Calculated properties

formula; method; remark; harmonic heat capacity (100 K) [J/(g K)]; harmonic heat capacity (150 K) [J/(g K)]; harmonic heat capacity (200 K) [J/(g K)]; harmonic heat capacity (250 K) [J/(g K)]; harmonic heat capacity (300 K) [J/(g K)]; harmonic heat capacity (400 K) [J/(g K)]
amorphous SiAlZnLaOx (Si:Al:Zn:La = 47:25:16:12); r2SCAN+rVV10; a learned potential made the glass; 0.233; 0.351; 0.448; 0.527; 0.591; 0.684